DFT results

DFT-PBE predicts that Al2ScGaIn2N6 in Cm has an energy of mixing from In2GaAl3N6 and In2GaSc3N6 in the P31m structure of -8.450 meV/atom and a hole mass (harmonic mean over directions) of 0.606 m_e.